Calculations on the reaction Ru(tmm)(CO)3 → Ru(tmm)(CO)2* + CO (Ru(tmm)(CO)3 = tricarbonyl(trimethylenemethane)ruthenium) at a full inhibitor layer of butyl(dimethylamino)dimethylsilane (bound by SiMe2(nBu)(NMe2) + H* → SiC6H15* + C2H7N; 0.7 per nm²) on methylated a-SiO2 (SiOCH model) with 2.8 Si-CH3 and 1.4 OH per nm² (lateral cell area 1.45 nm², under 10 Pa of gas) with transition-state theory on ωB97M-V//r²SCAN+rVV10 (remark: not checked against measurements; from a constrained structure, not a true saddle; one patch of a glass that a learned potential made; the slab may have a lower form; with estimated vibrations) yield a base-10 logarithm of the per-site net rate in s⁻¹ at 150 °C, assuming no competing reactions of -14.3, a base-10 logarithm of the per-site net rate in s⁻¹ at 250 °C, assuming no competing reactions of -11.7 and a base-10 logarithm of the per-site net rate in s⁻¹ at 350 °C, assuming no competing reactions of -9.9.

Calculations on the splitting of surface-bound Mo(NH)F5 into surface-bound MoNF5 and one hydrogen adatom on the (001) face of beta-Mo2N terminated by molybdenum and nitrogen with RPBE//rev-vdW-DF2 (remark: this method puts whole depositions too far uphill) yield a reaction energy at infinite separation of the adsorbed species of -0.09 eV.

With r²SCAN, we obtain for an O atom (bonded to 2 In and 1 Ga; 3.85 Å from the defect) at interstitial H (charge -1; as a hydroxyl; nearest metals Zn at 2.4 Å, Ga at 2.5 Å, In at 2.6 Å, In at 2.7 Å and In at 2.8 Å) in amorphous In-Ga-Zn-O (In:Ga:Zn = 5:1:3) (remark: not checked against measurements; a learned potential made the glass; metals trap two of the electrons, and in HSE06 such forms are almost never as stable as charge +1; without the cell's charged background, about 0.2 eV higher per unit of positive charge; with the core hole its sign may differ) an initial-state contribution to the O 1s binding energy shift from the average over O atoms in the defect-free film of -0.16 eV and a change in the atom's initial-state O 1s binding energy on introducing the defect of 0.08 eV.

With RPBE + defect scattering theory, we obtain for a Ti substitutional (Ti_Ta) in Ta (Im-3m, cubic) (remark: spin-orbit coupling would change it) a dρ_0/dc (c → 0) of 0.614 μΩ cm per at.%.

Calculations on MoCl5 adsorbed on a full inhibitor layer of tris(dimethylamino)(methyl)silane (bound by SiMe(NMe2)3 → SiC5H15N2* + C2H6N*; 1.3 per nm²) on bare Mo(110) (1.54 nm² cell) with r²SCAN+rVV10 (remark: not checked against measurements; the adsorbed precursor is ionized, so this holds only at about one per cell) yield a molecular ΔE_ads (negative for binding) of -2.36 eV.

With r²SCAN + harmonic transition-state theory, we obtain for interstitial O (O_i) diffusion in Mo3Si (Pm-3n, cubic) (exposed to O2 at 1 bar, extrapolated from infinite dilution, ignoring compound formation) (remark: not checked against measurements) a log10 permeability in atoms/(m·s) at 100 °C of -2.1, a log10 permeability in atoms/(m·s) at 400 °C of 6.8 and a log10 permeability in atoms/(m·s) at 800 °C of 11.0.

With r²SCAN+rVV10//rev-vdW-DF2, we obtain for the reaction Rh(acac)(CO)* → Rh(acac)* + CO* on Si-terminated MnP-type RhSi(011) (axes b < a < c) (acac: acetylacetonate) (remark: the same calculation in rev-vdW-DF2 missed its lab check) a barrier height from the adsorbed reactant to the transition state of 1.05 eV.

Calculations on dissociation of adsorbed SiH3OCH(CH3)2 into SiH2OCH(CH3)2* and H* on Si-terminated C54 TiSi2(111) with r²SCAN+rVV10//rev-vdW-DF2 (remark: not checked against measurements) yield a reaction energy at infinite separation of the adsorbed species of -0.52 eV.

Calculations on an O atom (bonded to 2 In, 1 Ga and 1 Zn; 3.91 Å from the defect) at an O vacancy (charge +2; the missing O was bonded to 1 In and 2 Ga; nearest metals Ga at 1.9 Å, Ga at 2.2 Å, In at 2.3 Å, Zn at 2.8 Å and Zn at 2.9 Å) in amorphous InGaZnO4 with r²SCAN (remark: not checked against measurements; a learned potential made the glass; without the cell's charged background, about 0.2 eV higher per unit of positive charge; with the core hole its sign may differ) yield an initial-state contribution to the O 1s binding energy shift from the average over O atoms in the defect-free film of 0.03 eV and a change in the atom's initial-state O 1s binding energy on introducing the defect of 0.02 eV.

Calculations on CH3N(CH)CH3(ads) → CH3N(C)CH3(ads) + H(ads) on CoAl(110) with mixed Al/Co termination with harmonic transition-state theory on optB88-vdW//rev-vdW-DF2 (remark: the same calculation in rev-vdW-DF2 missed its lab check on barriers; the saddle is mainly another motion than the bond's breaking) yield a log10(k_f/s⁻¹) at 200 °C of 11.3, a log10(k_f/s⁻¹) at 300 °C of 11.6, a log10(k_f/s⁻¹) at 400 °C of 11.8 and a log₁₀(k_−1/s⁻¹), reverse step, per site with θ = 1 for each reacting adsorbate, T = 300 °C of -0.3.

With r²SCAN, we obtain for a Ga atom (neighbours O at 1.82, 1.83, 1.84 and 1.96 Å; nearest metal Ga at 2.79 Å; 2.94 Å from the defect) at interstitial H (charge 0; as unbonded H; nearest metals Ga at 2.4 Å, Ga at 2.7 Å, Ga at 2.8 Å, Ga at 2.9 Å and Ga at 3.0 Å) in amorphous Ga2O3 (remark: a learned potential made the glass; this method's Ga and In couplings were 30 to 70% too small in two measured radicals; the isotropic part lacks core polarization; this form is never the stable one in HSE06) a Ga-69 isotropic HFCC of -13.9 MHz, a ⁶⁹Ga principal HFCC (smallest in magnitude) of -13.6 MHz, a ⁶⁹Ga hyperfine principal value (intermediate in magnitude) of -13.8 MHz and a ⁶⁹Ga HFC tensor principal value of greatest magnitude of -14.2 MHz.

Calculations on the band of the rock of CH3 bonded to N (the 2nd highest in wavenumber of 3 such; 3 modes per cell) at the reacting site after the step Si-H* + Hf(NMe2)4 → Si-Hf(NMe2)3* + HNMe2 on H-passivated Si0.5Ge0.5(100)-2×1 surface with one H atom per dimer atom (1.2 nm² supercell) with rev-vdW-DF2 (remark: not checked against measurements; one random arrangement of the alloy; the product may have lower forms) yield an integrated IR absorption intensity per cell, polarised along the surface normal of 5.7 km/mol.

Calculations on the seventh transition state in the aqueous cleavage of the Si-N bond of Si(NH2)3-N(CH3)SiH3 (a cluster model of SiCN) by water (helped by H3PO4) (3 further explicit waters, etchant at 1 mol/L, associative path; at this point: H transfer) with B3LYP-D4/C-PCM yield a d(Si–N) for the bond to the leaving group of 1.726 Å and an absolute value of the imaginary frequency of 958 cm-1.

With RPBE on r²SCAN geometries, we obtain for Ge on Sc's site in Al3Sc (Pm-3m) (rich limits set by the pure elements or spontaneous vacancies, ignoring other compounds) (remark: not checked against measurements) a defect formation energy of dissolved Ge, Al-rich chemical potentials, bulk Ge reference of 1.21 eV and a defect formation energy of dissolved Ge, Sc-rich chemical potentials, bulk Ge reference of 2.96 eV.

Calculations on NiYB4 (I4/mmm, tetragonal) (geometry optimized at the r²SCAN level) with HSE06 + Boltzmann transport with a constant relaxation time (remark: the same calculation in r2SCAN missed its lab check on Hall coefficients for a constant mean free path; a component's sign depends on the scattering that is assumed) yield a weak-field ordinary Hall coefficient at 295 K with the magnetic field along the a axis of 1.55 ×10⁻¹⁰ m³/C, a low-field ordinary Hall coeff. (295 K, B ∥ c, n-type negative) of -14.2 ×10⁻¹⁰ m³/C and an ordinary Hall effect (OHE) coefficient averaged over orientations at 295 K (weak field, negative for electrons) of -3.69 ×10⁻¹⁰ m³/C.

Calculations on amorphous indium gallium oxide (In:Ga = 1:5 in atomic ratio) with interstitial oxygen (at a site where it rests at charge 0 as a peroxide ion, with O bonded to Ga at 1.94 Å, Ga at 1.95 Å, and O bonded to Ga at 1.94 Å, Fermi level at the conduction band minimum, against ½O2) with HISS (remark: a learned potential made the glass; not checked against measurements, and a related check on crystals missed; a single hole may be bound too weakly; one site in one model) yield an energy of formation for charge state -1 of 0.12 eV.

Calculations on the aqueous-phase reaction between H2O and SiH2(OH)(SiH2PH2) forming SiH2(OH)2 and SiH3(PH2) (purely implicit solvation in pure water, undissociated molecules at 1 M) with r²SCAN-D4/SMD//B3LYP-D4 (remark: checked against only a few measurements) yield a G(products) − G(reactants) at 25 °C of -107.5 kJ mol⁻¹.

With HSE06 on r²SCAN+rVV10 geometries, we obtain for a free-standing (100) slab of monoclinic (P21/c) Hf0.5Zr0.5O2 with 6 cation layers (ordering: alternating Hf/Zr planes, surface substitution: O → 2 F, substitutions per face per cell: 2, cell area: 27 Å²) (remark: not checked against measurements; the k-mesh can miss a band edge) an E_ea relative to the bulk conduction-band edge (mean of both sides) of 3.01 eV.

Calculations on Fe at the Ge position (Fe_Ge) in cristobalite-like GeSe2 (I-42d, tetragonal) with DD-RSH-CAM yield a minimum Fe–Se interatomic distance in charge state +1 of 2.40 Å, an iron displacement from the lattice site in the +1 charge state of 0.16 Å, a minimum Fe–Se interatomic distance in charge state 0 of 2.39 Å, an iron displacement from the lattice site in the 0 charge state of 0.05 Å, a minimum Fe–Se interatomic distance in charge state -1 of 2.41 Å and an iron displacement from the lattice site in the -1 charge state of 0.01 Å.

Calculations on the reaction C6H13S* → C6H13* + S* at a full inhibitor layer of hexanethiol (bound by HexSH → C6H13S* + ½ H2; 6.1 per nm²) on bare W(110) (1.48 nm² cell) with transition-state theory on rev-vdW-DF2//r²SCAN+rVV10 (remark: r2SCAN+rVV10 missed its lab check on layers' densities and losses; the products may lie far above their lowest places; the reference surface relaxed to a lower form) yield a log10 k_r (reverse reaction, k_r in s⁻¹) at 250 °C of 8.1.

With RPBE//rev-vdW-DF2, we obtain for CHCCHO* dissociation to CHCCO* + H* at the (111) surface of copper a barrier height from the adsorbed reactant to the transition state of 1.09 eV and a transition-state energy referenced to the vapor-phase reactant of 0.39 eV.

Calculations on the reaction ZrCl4 → ZrCl3* + Cl* on a-HfO2 with an OH site density of 6.7 sites/nm² (1.19 nm² surface unit cell) with optB88-vdW//r²SCAN+rVV10 (remark: not checked against measurements; one patch of a glass that a learned potential made) yield a reaction energy to the adsorbed products, relative to the separated reactants of -2.07 eV.

Calculations on the gas-phase dissociative electron attachment e⁻ + AsH2(OMe) → AsH2 + OCH3⁻ with B2GP-PLYP-D3(BJ)//ωB97X-D3(BJ) (remark: not checked against measurements) yield a thermodynamic threshold energy at 0 K of 1.33 eV.

Calculations on AlH(CH3)2Cl(ads) → AlH(CH3)Cl(ads) + CH3(ads) on mixed-terminated (Al/Ni) NiAl(110) with harmonic transition-state theory on RPBE//rev-vdW-DF2 (remark: an earlier saddle may be higher) yield a log10(k_f/s⁻¹) at 200 °C of 3.9, a log10(k_f/s⁻¹) at 300 °C of 5.2, a log10(k_f/s⁻¹) at 400 °C of 6.1 and a log₁₀(k_−1/s⁻¹), reverse step, per site with θ = 1 for each reacting adsorbate, T = 300 °C of 4.0.

With ωB97X-D3(BJ), we obtain for gaseous MoO2F2⁺ (doublet, cation of: difluorodioxomolybdenum) a maximum Hirshfeld spin population ρ_s(O) of 0.86 and a Hirshfeld spin density on each fluorine atom of -0.01.

Calculations on the reaction O-H* + Mo(NMe2)4 → O-Mo(NMe2)3* + HNMe2 (Mo(NMe2)4 = tetrakis(dimethylamido)molybdenum) on a-TiO2 with an OH site density of 4.1 sites/nm² (lateral cell area 1.46 nm², under 10 Pa of gas) with transition-state theory on r²SCAN+rVV10 (remark: this method missed its lab check on sticking probabilities; a lower path may exist; one patch of a glass that a learned potential made) yield a log10 k_r (reverse reaction, k_r in s⁻¹) at 250 °C of 5.6 and a log10 of the reaction probability at 250 °C of 0.0.

With transition-state theory on r²SCAN+rVV10, we obtain for an isolated gold adatom on a two-layer pseudomorphic gold film on the (0001) surface of ruthenium (remark: not checked against measurements; the adatom is metastable, as it's lower once it enters or rearranges the surface; the added element's arrangement is assumed; the prefactor is assumed, and may be tenfold off) an adatom hop rate per path along the easy diffusion direction at 25 °C of 2.2e+11 s⁻¹.

With RPBE-D3//r²SCAN+rVV10, we obtain for O2 on free-standing monolayer MoS2 with 1/16 of the top-layer S atoms removed (molecular adsorbate, areal density 0.72 nm⁻²) (remark: not checked against measurements) an electronic adsorption energy ΔE_ads, exothermic negative of -1.57 eV.

Calculations on the C–P complex (C_i–P_Si) in 4H-SiC (P63mc, hexagonal) (4H polytype, charge 0, spin 1/2, on the hexagonal site of Si, about Cs symmetry, nucleus: C with 4 Si at 1.85 to 1.89 Å, 3.76 Å from the atom with the most spin, mean of 2 alike) with PBEsol on HSE06 geometries yield an isotropic ¹³C hyperfine coupling constant of 22.8 MHz, a dipolar ¹³C hyperfine coupling constant T (A∥ = a_iso + 2T) of 2.35 MHz and a spin density integrated over the atom's Voronoi cell of 0.025 electrons.

With CCSD(T)//ωB97X-D3(BJ), we obtain for the electron-attachment-induced fragmentation of vapor-phase AlH2Cl into AlH2⁻ and neutral Cl (remark: not checked against measurements) a thermodynamic threshold energy at 0 K of 4.02 eV.

With rev-vdW-DF2, we obtain for an Cr atom at an interstitial site inside a suspended 2H-MoTe2 monolayer (remark: such values missed their lab check) a transition level ε(1+/2+) measured from the VBM of -0.27 eV, a transition level ε(1+/2+) measured down from the CBM of 1.38 eV and a position of the +2/+1 defect transition level relative to E_vac of -5.35 eV.

With ωB97M-V//ωB97X-D3(BJ), we obtain for the gas-phase dissociation GaMe2(NHtBu)⁺ → GaMe(NHtBu) + CH3⁺ (remark: not checked against measurements) a 0 K dissociation energy of 5.34 eV.